With hybrid DFT (HSE06), we obtain for vacant O site near the boundary between non-crystalline ZrO2 and non-crystalline Al2O3 (0.1 Å into the amorphous Al2O3 from interface 1, at a site bonded to 1 Al + 2 Zr) (remark: one site in one model; the glass itself may hold the carrier; the defect moves or rebonds away from this site; a lower structure may be missing; this method missed its lab check) a (+2/+1) charge transition level above the a-ZrO2 VBM of 4.51 eV, a thermodynamic transition level (+2/+1), energy below the conduction band minimum of amorphous ZrO2 of 0.56 eV, a (+2/+1) charge transition level above the a-Al2O3 VBM of 4.55 eV and a thermodynamic transition level (+2/+1), energy below the conduction band minimum of amorphous Al2O3 of 0.89 eV. With hybrid DFT (HSE06), we obtain for interstitial H atom in the vicinity of the a-ZrO2/a-SiO2 interface (1.3 Å into the amorphous SiO2 from interface 1, bonded to 1 O at charge +1, bonded to 1 Si at charge -1) (remark: one site in one model; a metastable level; the H stays a proton, with its electrons on the stack's own atoms; its depth differs with its charge; this method missed its lab check) a (0/-1) charge transition level above the a-ZrO2 VBM of 2.26 eV, a thermodynamic transition level (0/-1), energy below the conduction band minimum of amorphous ZrO2 of 2.80 eV, a (0/-1) charge transition level above the a-SiO2 VBM of 3.03 eV and a thermodynamic transition level (0/-1), energy below the conduction band minimum of amorphous SiO2 of 4.45 eV.